Simulation summary

Crystal  Symmetry  Theory  Electronic density of states near the Fermi level (within about 0.2 eV) [states/eV per atom]  Average Fermi velocity [10⁵ m/s]
ZnZr  No. 164  LAK  0.743  3.262